First-principles data

* Mg2Sc2N2SO (I4/mmm): OFR2 (remark: doubtful: the cell and its end members may not have kept one structure) excess enthalpy over a mechanical mixture of P4/mmm MgScNO and P4/mmm MgScNS 49.14 meV per atom